{"compound": "cubic ordered LiBr0.75Cl0.25", "space_group": "#221", "method": "DFT-PBE", "calculated band gap [eV]": 5.18}
{"compound": "cubic aluminum arsenide", "space_group": "#225", "system": "in the unit cell of AlP", "method": "WC", "density of states N(E) averaged over approximately EF ± 0.2 eV [states/eV per atom]": 0.320, "avg. Fermi velocity vF [10⁵ m/s]": 7.751}